Computed values

formula  symmetry  case  functional  result
WHf3C4  R-3m  +1.2% biaxial strain in the (11-20) plane  PBE  c-axis lattice parameter 32.03 Å; ρ 13.12 g/cc; avg. NN distance r_NN 2.277 Å; shortest center-to-vertex distance in the C coordination polyhedron 2.227 Å; longest center-to-vertex distance in the C coordination polyhedron 2.340 Å; lattice strain perpendicular to the (11-20) planes -0.620 %
TaSi7C8  R3m  +1.6% uniaxial strain along [0001]  PBE  volume per atom 11.1 Å^3/atom